Within DFT (LDA), Ge_Al (site 2 of 4) in YGaAl4N6 (#8) (substituted fraction x = 1/8) (remark: doubtful: it includes the strain energy of another functional's geometry) is found to have an energy of substitution of 4.22 eV.